Simulation summary

We ran HSEsol on CsCl-type NpTe(110) (7.8 Å slab) and found that its maximum spin magnetic moment on a single atom is 4.158 μ_B. When CrRbSe$_2$(11-20) [P-3m1] (7.6 Å slab) is calculated with HSEsol, the maximum spin magnetic moment on a single atom is 3.285 μ_B. We ran HSE on GdNbO4 [P2/c] and found that its maximum spin magnetic moment on a single atom is 6.939 μ_B. We ran LDA (VWN) on a sheet of 1T-VBr$_2$ (1L) (remark: not the ground state) and found that its maximum spin magnetic moment on a single atom is 2.599 μ_B.